Simulation summary

HSE06+D3 gives C$_{7}$H$_{7}$IN$_{2}$S (P$\bar{1}$) (at 2 GPa) a calculated band gap of 4.01 eV.

HSE predicts that CsAlSe$_{2}$O$_{8}$ (P$\bar{3}$m1) (at 8 GPa) has a calculated band gap of 5.44 eV.

GW (G0W0 from r²SCAN) gives MnN$_{2}$O$_{2}$ (P$\bar{3}$m1) a calculated band gap of 3.36 eV.

TPSS gives WPd$_{3}$ (Pm$\bar{3}$n) (in the unit cell of WNi$_{3}$) a calculated band gap of 0.00 eV.

GGA-PBEsol predicts that Y$_{3}$BiO$_{7}$ (Cmcm) has a calculated band gap of 1.32 eV.

MS-PBEl gives D022 TaPd$_{3}$ (I4/mmm) (+1% (110) biaxial strain) a calculated band gap of 0.00 eV.

GAM predicts that IrCu$_{6}$ (R$\bar{3}$m) has a calculated band gap of 0.00 eV.

CAM-B3LYP gives Ga$_{2}$PSb (Pmc2$_{1}$) a calculated band gap of 3.33 eV.

ωB97X predicts that BaBi$_{2}$Al$_{2}$O$_{7}$ (R32) has a calculated band gap of 9.19 eV.

PBEsol+DMFT predicts that Tl$_{2}$NbBr$_{2}$I$_{4}$ (I4/mmm) has a calculated band gap of 0.00 eV.

HSEsol gives HfRh (Pmma) (on the lattice of NbRh) a calculated band gap of 0.00 eV. As measured, unstrained HfRh (phase not stated) has a band gap of 0 eV (a metal, no gap).

GGA-PBEsol predicts that KOH (R3m) has a calculated band gap of 3.50 eV.